Computed values

At the MACE-MPA-0 (machine-learned potential) level, tetragonal Hf1 O6 Pb2 Ti1 (P4/mmm, tetragonal) shows a volume of 13.5 Å³ per atom.